formula	space group	system	functional	result
wurtzite AlN	P63mc	Be on Al's site next to Zr on Al's site, charge 0, atom: N with 1 Be at 1.84 Å, 2 Al at 1.87 Å and 1 Zr at 2.01 Å, 1.8 Å from the defect	r²SCAN	QTAIM atomic charge of N in the ground state -2.15 e; shift in the QTAIM atomic charge of N from its value in the defect-free crystal 0.25 e
alpha-gallium nitride	-	lithium–calcium complex (Li_i–Ca_Ga), charge 0	r²SCAN	Bader charge of one N atom 0.2 Å from the defect center -1.72 e; Bader charge of one Ga atom 1.9 Å from the defect center 1.58 e; mean Bader charge on 2 Ga atoms at 2.0 Å from the defect centre 1.58 e; Bader charge of one N atom 3.1 Å from the defect center -1.62 e; mean Bader charge on 2 N atoms at 3.2 Å from the defect centre -1.66 e; mean Bader charge on 3 N atoms at 3.5 Å from the defect centre -1.67 e